DFT results

formula; space group; method; remark; enthalpy of mixing ΔH_mix from the Fm-3m end members AgCl and AgI [meV per atom]
Ag2ICl; P4/mmm; HSEsol; doubtful: it includes the strain energy of another functional's geometry; 23.87